Computed values

When an O vacancy near the interface of amorphous SiO2 on β-Ga2O3(-201) (5.8 Å into the amorphous SiO2 from interface 2, at a site bonded to 2 Si) is calculated with r2SCAN meta-GGA (remark: one site in one model; shallow levels aren't counted), the thermodynamically stable charge state with Fermi level at the valence band edge of β-Ga₂O₃ is 2 e and the stable charge state at E_F = CBM of β-Ga₂O₃ is 0.00 e. When La/Mo co-doped tetragonal ZrO₂ (P42/nmc) with 6.25% La and 3.12% Mo on the cation sites (cell and ions relaxed to zero stress, single Zr₂₉La₂MoO₆₄ SQS cell) is calculated with HSE06 on r2SCAN+rVV10 geometries (remark: not checked against measurements), the HOMO offset relative to the polar orthorhombic Pca2_1 phase, with levels aligned at the anions is -0.17 eV and the CBO with respect to the polar Pca21 phase, aligned at the anions is 0.39 eV. We ran r2SCAN meta-GGA on an O atom (bonded to 1 Ga and 2 Zn; 2.98 Å from the defect) (the lower in coupling of 2 such) at an O vacancy with one H 4.0 Å away (charge -1; as H on metal; the missing O was bonded to 1 Ga and 2 Zn; the metals nearest to the vacant site are Zn at 1.4 Å, Zn at 1.7 Å, Ga at 2.1 Å, Ga at 3.1 Å and Zn at 3.2 Å) in a-Ga-Zn-O (cation ratio Ga:Zn = 1:2) (remark: such values missed their lab check; a learned potential made the glass; metals trap two of the electrons, and in HSE06 such forms are almost never as stable as charge +1) and found that its ¹⁷O quadrupolar coupling constant C_Q is -3.66 MHz and its electric-field-gradient (EFG) asymmetry η is 0.88. When the gas-phase dissociation ScEt2(NH2)⁻ (rearranged) → ScEt(NH2)⁻ + C2H5 is calculated with ωB97M-V//ωB97X-D3(BJ) (remark: not checked against measurements), the dissociation energy (T = 0 K) is 2.37 eV. We ran PBEsol (partly with r2SCAN force constants) + T-matrix and Boltzmann transport on a P interstitial in monoclinic gallium oxide (q = +5, defect density 1×10²⁰ cm⁻³, RTA at 300 K, without phonon-carrier scattering) (remark: the same calculation in r2SCAN missed its lab check on dopants that give free carriers; the defect's scattering is probably a little low; rough, as a distortion around the defect is nearly unstable) and found that its phonon frequency at 50% cumulative lattice thermal conductivity is 2.1 THz and its phonon mean-free-path threshold below which 50% of heat conduction occurs is 24 nm. When the reaction HF(g) → HF(surface, split or whole) on α-cristobalite SiO₂(101), reconstructed and bearing NH₂, with 3.7 HF nm⁻² adsorbed (cell area 1.63 nm²) is calculated with r2SCAN+rVV10 (remark: not checked against measurements; the surface is metastable, as it has a lower form), the ΔE_r averaged over coverage from 0 to this value is -1.23 eV and the mean ΔE_rxn from 2.5 nm⁻² up to this coverage is -1.12 eV. When the ligand transfer O* + POCl3 → O-POCl2* + Cl*, which hands Cl to a top Mg atom (originally bonded to 5 O) on bare (100) facet of MgO (cell area 1.41 nm²) is calculated with r2SCAN+rVV10, the new Cl–Mg bond length in the product is 2.39 Å and the new P–O bond length in the product is 1.55 Å. When a single O vacancy in the near-interface region of an amorphous Al₂O₃/(2̄01)-oriented β-Ga₂O₃ structure (distance to interface 1 = 1.1 Å, in a-Al₂O₃, Al coordination number 3) is calculated with HSE06 hybrid DFT (remark: one site in one model; not converged with the cell's size; a lower structure may be missing; this method missed its lab check), the charge transition level (CTL) +2/0 with the β-Ga₂O₃ VBM set to zero is 3.57 eV, the transition level below conduction band of β-Ga2O3 (+2/0) is 0.63 eV, the Fermi level above the amorphous Al₂O₃ VBM at which charge states +2 and 0 have equal formation energy is 2.89 eV and the (+2/0) charge transition level below the CBM of amorphous Al₂O₃ is 2.55 eV. We ran BEEF-vdW + harmonic transition-state theory on rescaled rev-vdW-DF2 geometries and vibrations on outward diffusion of O at the Sc-terminated ScSi(010) surface (axes c < a < b, 1.7 O atoms/nm², from its most stable site 2.15 to 4.3 Å deep to that up to 2.15 Å deep) (remark: not checked against measurements; run without spin, though it may be magnetic) and found that its lg(k/s⁻¹) at 200 °C is 1.3, its lg(k/s⁻¹) at 300 °C is 3.3 and its lg(k/s⁻¹) at 400 °C is 4.8. When the complex formed by an Y atom occupying a Ti lattice site and an Al atom occupying a Ti lattice site in anatase (titanium dioxide) (charge -1, spin 1/2, about Cs symmetry, nucleus: O with 1 Al at 1.89 Å and 2 Ti at 1.89 to 1.99 Å, 2.64 Å from the atom with the most spin, mean of 2 alike) is calculated with DD-PBE0 on HSE06 geometries (remark: this charge is never the stable one), the ¹⁷O isotropic hyperfine coupling constant is -8.70 MHz, the anisotropic ¹⁷O hyperfine coupling constant b (A∥ = a + 2b) is -6.68 MHz, the nuclear quadrupole coupling constant of ¹⁷O is -1.06 MHz and the ∫(ρ↑ − ρ↓) dV over the atom's Voronoi cell is 0.038 electrons. We ran r2SCAN meta-GGA on Si on Y's site next to Zr on Y's site in cubic Y2O3 (Ia-3) (charge -1, C1 symmetry, further mode above the host's phonon bands: the only one, largest on an O with 1 Zr, 2 Y and 1 O as neighbours) and found that its harmonic frequency is 727 1/cm. When an adlayer of NiCp on Ni/Si-terminated NiSi(010) (axes b < a < c) (1.73 nm² cell) is calculated with rev-vdW-DF2, the work function at a coverage of 0.6 per nm² is 4.42 eV, the Δq_Bader per adsorbate (mean, negative for electron gain) at 0.6 nm⁻² is -0.80 e, the work function at a coverage of 1.2 per nm² is 4.07 eV, the Δq_Bader per adsorbate (mean, negative for electron gain) at 1.2 nm⁻² is -0.95 e, the work function at a coverage of 1.7 per nm² is 4.16 eV and the Δq_Bader per adsorbate (mean, negative for electron gain) at 1.7 nm⁻² is -0.49 e. When a C atom (bonded to 2 H and 2 C; one of 2 alike) of intact adsorbed trimethyl(pyrrolidino)silane on clean W(110) (surface concentration Γ = 0.88 nm⁻²) is calculated with RPBE ΔSCF on r2SCAN+rVV10 geometries (remark: its lab check passed, but had no case like this), the C 1s core-level binding energy (CLBE, Fermi-level reference, aligned to one measured peak) is 285.50 eV. When wurtzite Al₀.₆₇Sc₀.₃₃N co-doped with 2.08% C and 2.08% O on the anion sublattice (σ = 0, Al₃₂Sc₁₆CN₄₆O SQS (one configuration), homogeneous P reversal, wurtzite → h-BN-like → inverted wurtzite) is calculated with DFT-LDA (remark: the same calculation in r2SCAN+rVV10 missed its lab check; real films switch at far lower fields), the intrinsic coercive field for forward switching, from the steepest slope of the energy path is 8.4 MV/cm and the intrinsic E_c from the steepest slope of the path (backward) is 6.8 MV/cm. We ran ωB97M(2) with measured sublimation enthalpies on the reaction Ni(iPr-dad)2(g) + 38 O3(g) → Ni(s) + 12 CO2(g) + 4 HCN(g) + 38 O2(g) + 14 H2O(g) (iPr-dad: 1,4-diisopropyl-1,4-diazabutadiene) (remark: the same calculation in ωB97M-V missed its lab check) and found that its ΔH(298 K) of reaction is -147.15 eV. When the reaction MoCp2Cl2* → Mo(cyclo[CCHCHCHCH])CpCl2* + H* on Mo(110) precovered with 9.1 NH per nm² (A = 1.75 nm²) is calculated with rev-vdW-DF2 (remark: this method missed its lab check on clean surfaces' barriers; the layer has a lower arrangement that the search missed; the layer rearranges into a higher form than its reference, and a lower one may exist; the barrier may be too low, as DFT didn't follow the whole path; it binds differently on the clean surface), the coverage-induced shift of the transition-state energy from its clean-surface value, both relative to the gas phase is 1.16 eV. When the gas-phase insertion Ni(tmeda)Cl2 + SiCl2 → Ni(SiCl3)(tmeda)Cl (tmeda: tetramethylethylenediamine) is calculated with ωB97M-V//ωB97X-D3(BJ) (remark: this method missed its lab check on transition metals' reaction enthalpies; a ground state's spin is unsure), the 298 K reaction enthalpy is -133.5 kJ mol⁻¹, the ΔG_r at 1 bar and 100 °C is -65.6 kJ mol⁻¹, the ΔG_r at 1 bar and 200 °C is -46.3 kJ mol⁻¹, the ΔG_r at 1 bar and 300 °C is -27.0 kJ mol⁻¹ and the ΔG_r at 1 bar and 400 °C is -7.7 kJ mol⁻¹. When the complex formed by a vacancy on the N sublattice and a Fe atom occupying a Ga lattice site in GaN (gallium nitride) (M_tot = 4 μ_B at q = 0, M_tot = 3 μ_B at q = -1) is calculated with HSE06 hybrid DFT (remark: such values missed their lab check), the emission linewidth at 0 K for hole capture by the -1 charge state is 0.41 eV. When Rh(cyclo[C(CH₂)CHCHCHCH]) on O-precovered Rh(211) (5.6 O atoms/nm²) (A = 1.07 nm²) is calculated with r2SCAN+rVV10//rev-vdW-DF2 (remark: the same calculation in rev-vdW-DF2 missed its lab check on clean surfaces; an adsorbate's ring lies on the surface, and has nearly left its metal; the search may have missed a lower arrangement of the layer; the slab's lower magnetic state isn't used; it binds differently on the clean surface), the shift in adsorption energy vs. the clean surface (positive if weaker) is 0.71 eV. When CoCp(CO)2 adsorbed on aminated monoclinic HfO2(001), with 3.8 bridging NH2 and 3.8 bridging OH per nm² (coverage 0.95 per nm², reacted: CoC7H7NO2 (with NH2 from the surface, on Hf)) is calculated with r2SCAN+rVV10 (remark: not checked against measurements; the surface is metastable, as it has a lower form; other products may be lower), the adsorption energy of the reacted state relative to the gas-phase molecule (negative if exothermic) is -0.80 eV. When the aqueous oxidation of the Ge-Si bond in Ge(OH)₃-SiH₃, a cluster model of SiGe, by peracetic acid with HF (stepwise oxidation mechanism, with 3 additional explicit waters, etchant as a preformed complex at 1 M) is calculated with ωB97M-V/C-PCM//B3LYP-D4 (remark: this method missed its lab check; ωB97M-V's barriers for Ge and SiGe are far above those from measured etch rates), the Gibbs free energy barrier at 25 °C (largest rise from the reactants or any preceding minimum, including off-path minima) is 69.9 kJ mol⁻¹ and the lg(k/s⁻¹) per bond from Eyring theory at 25 °C and c(preassociated etchant) = 1 mol/L is 0.6. We ran PBE0-D3(BJ)//ωB97X-D3(BJ) on the gas-phase oxidative addition RhCp + H2S → RhHCp(SH) (remark: the same calculation in ωB97M-V missed its lab check on activation energies; part of the path wasn't followed, so the barrier may be higher) and found that its relative enthalpy of the transition state at 298 K with respect to the separated reactants, triplet pathway is -105.4 kJ mol⁻¹. We ran r2SCAN on HSE06 geometries on the complex formed by a Zr atom occupying an Al lattice site and a Ca atom occupying an Al lattice site in alpha-alumina (charge +2, spin 1, about C1 symmetry, nucleus: Ca with 6 O at 2.06 to 2.37 Å, part of the defect, 4.08 Å from the atom with the most spin) and found that its C_Q(⁴³Ca) is 4.48 MHz and its ∫(ρ↑ − ρ↓) dV over the atom's Voronoi cell is 0.030 electrons. When Al(CH₃)₂Cl₂* dissociating to Al(CH₃)₂Cl* + Cl* on Al/Cu-terminated θ-CuAl₂(101) is calculated with r2SCAN+rVV10//rev-vdW-DF2 (remark: this method puts whole depositions too far uphill), the Δ_rE for separately adsorbed species is -0.53 eV.